Calculated properties

PBEsol+DMFT run on NaFe2BiO6 (space group R3) finished: long-time d-shell moment in the paramagnet (maximum over sites) = 4.361 Bohr magnetons, max. d-shell μ_inst = 4.433 Bohr magnetons
PBEsol+SOC run on monoclinic Co2PdPtNi8 (space group No. 12) finished: net spin moment = 0.79 Bohr magnetons per atom
DFT (PBEsol) run on rhombohedral Hf2PdAl3 (space group No. 166), keeping the Hf2NiAl3 lattice finished: electron-phonon resistivity at 300 K = 32.9 μΩ·cm
DFT (PBEsol) run on monoclinic AgAuSnO2 (space group No. 15) finished: aggregate shear-wave velocity VS = 1.388 km/s, Debye temperature (elastic) = 183.9 K
DFT (PBEsol) run on rhombohedral ordered AlP0.6As0.4 (space group No. 160) finished: Δn (ne − no) = 0.000
DFT (PBEsol) run on cubic NbLiCu4 (space group No. 216), keeping the NbPdCu4 lattice finished: electron-phonon resistivity at 300 K = 46.3 μΩ·cm
hybrid DFT (HSE06) run on monoclinic Rb2ZrClI3Br2 (space group No. 8), +2% strain applied along the [001] axis finished: computed band gap Eg = 2.95 eV
HISS run on hexagonal La3CuSnSe7 (space group No. 173) finished: computed band gap Eg = 2.58 eV
hybrid DFT (HSE06) run on tetragonal ZrSe (space group No. 129) finished: lowest zone-center optical phonon frequency (negative if imaginary) = -84.44 1/cm
DFT (PBEsol) run on trigonal AcScSO6 (space group No. 149) finished: εs = 18.7
DFT (PBEsol) run on monoclinic Mg4ZrSnO8 (space group No. 10) finished: aggregate shear-wave velocity VS = 4.191 km/s, Debye temperature (elastic) = 618.2 K
hybrid DFT (HSE06) run on CuCd2GaSe4 (space group I-42m), on the lattice of CuHg2GaSe4 finished: computed Eg (direct) = 1.312 eV
optB88-vdW run on Sc2WC2 (space group C2/c) (remark: doubtful: it includes the strain energy of another functional's geometry) finished: formation energy from the elements = -0.63 eV atom⁻¹
HISS run on hexagonal Ca2PdCuP2 (space group No. 187) finished: lowest zone-center optical phonon frequency (negative if imaginary) = 85.58 1/cm
GAM run on MoTaNbAl9 (space group Fmm2) finished: volume = 15.2 Å³ per atom
hybrid DFT (HSE06) run on tetragonal TaGeP (space group No. 129) finished: density of states N(E) averaged over approximately EF ± 0.2 eV = 0.141 states/eV per atom, shear modulus (VRH average) = 122.5 GPa, Young's modulus E in the Hill approximation = 299.2 GPa, stiffness matrix element C11 = 325.1 GPa, stiffness matrix element C12 = 103.1 GPa, stiffness matrix element C13 = 79.73 GPa
DFT (r2SCAN) run on rhombohedral ordered In0.75Al0.25As (space group No. 160), +1.6% strain applied along the [11-20] axis finished: computed band gap Eg = 0.43 eV
SevenNet-l3i5 (machine-learned potential) run on rhombohedral CaPtAuIn (space group No. 160) finished: stiffness matrix element C44 = 19.00 GPa, Hill-averaged Poisson ratio = 0.364, aggregate compressional wave velocity VP = 3.083 km/s, aggregate shear-wave velocity VS = 1.425 km/s, Debye temperature (elastic) = 168.3 K
DFT (r2SCAN) run on tetragonal CaPtMnSi2 (space group No. 119) (remark: without LO-TO splitting) finished: highest-frequency Γ mode without LO–TO splitting = 375 1/cm
SOGGA11 run on triclinic ScIn2AuO6 (space group No. 2) (remark: doubtful: it includes the strain energy of another functional's geometry) finished: mixing energy relative to Sc3AuO6 and In3AuO6 in the P-1 structure = 18.58 meV atom⁻¹
DFT (r2SCAN) run on V4InSiC2 (space group P-6m2), on the lattice of V4InGaC2 finished: electron-phonon resistivity at 300 K = 36.6 μΩ·cm
DFT (LDA) run on B4N2PAs (space group Pmm2) finished: volume = 8.9 Å³ per atom
DFT (PBEsol) run on tetragonal TaWO4 (space group No. 113) finished: incompressibility = 279 GPa
DFT (PBEsol) run on trigonal ordered Mg0.5Zn0.5Se (space group No. 156), -2% strain applied along the [0001] axis finished: computed band gap Eg = 1.54 eV
HSE06+BSE run on Rb2LiAlF6 (space group P-3m1), -1% biaxial strain in the (11-20) plane finished: binding energy of the first direct exciton = 1.665 eV, index of refraction at 589 nm (excitons included) = 1.459
DFT (PBEsol) run on tetragonal ordered Mg0.4Zn0.6O (space group No. 119), -1% (001) biaxial strain finished: E_strain = 0.846 meV atom⁻¹, avg. in-plane stress (+ = tension) = -1.027 GPa
DFT (r2SCAN) run on monoclinic Ca2ZnIn3 (space group No. 8) finished: formation energy from the elements = -0.51 eV atom⁻¹
PET-OMAD-S (machine-learned potential) run on trigonal Sc3YAl2N6 (space group No. 164) finished: stiffness matrix element C44 = 125.8 GPa, Hill-averaged Poisson ratio = 0.241, aggregate compressional wave velocity VP = 8.929 km/s, aggregate shear-wave velocity VS = 5.216 km/s, Debye temperature (elastic) = 781.5 K
DFT (PBEsol) run on tetragonal SrCoGa (space group No. 129) (remark: doubtful) finished: basal-plane ρe-ph at 300 K = 47.62 μΩ·cm, 300 K lattice-scattering resistivity along c = 29.11 μΩ·cm, electron-phonon mass enhancement parameter λ = 0.115, mean free path of electrons at 300 K = 13.37 nm
MACE-MPA-0 (machine-learned potential) run on tetragonal Ca2HgGe (space group No. 139) (remark: doubtful) finished: volume = 25.6 Å³ per atom
r2SCAN+D3(BJ) run on ilmenite-type magnesium metastannate (space group No. 148) finished: maximum phonon frequency at Γ (simulation cell) = 648.1 1/cm
DFT (PBEsol) run on tetragonal HfTi3Mo2Pt2 (space group No. 107), +1.2% (110) biaxial strain finished: volume = 16.1 Å³ per atom